r2SCAN predicts that a free-standing 0.71 nm thick (111) film of Ag (space group Fm-3m) (3 atomic layers, with 6.9 N atoms/nm² adsorbed in an ordered layer on the top face) (remark: not checked against measurements; magnetic here, unlike the bulk, perhaps spuriously; the adsorbed layer is unstable against desorbing as molecules) has a nitrogen adsorption energy ΔE<sub>ads</sub> per adatom (referenced to ½ N<sub>2</sub>, negative if favorable, without zero-point correction) of 3.23 eV. r2SCAN predicts that a free-standing 2.95 nm thick (001) film of NbAs (space group I41md) (20 atomic layers, unlike faces with the top one Nb-terminated, with 8.3 N atoms/nm² adsorbed in an ordered layer on the top face) (remark: not checked against measurements; for the clean film: magnetic here, unlike the bulk, perhaps spuriously) has a nitrogen adsorption energy ΔE<sub>ads</sub> per adatom (referenced to ½ N<sub>2</sub>, negative if favorable, without zero-point correction) of -0.65 eV.